Simulation summary

Compound	Symmetry	System	Theory	Remark	M_tot per cell [μ_B]	Largest local magnetic moment (spin contribution) [μ_B]
GaAl3N3P	Amm2	neutral V_P, periodic cell with 64 atoms	GGA-PBEsol	doubtful: the moment doesn't fit the electron count, so bands are partly filled on this k-mesh	0.778	0.028
Ru2Ge3	P-4c2	Mo_Ge (5-fold site), 8.33% Mo-doped	r²SCAN	-	2	1.079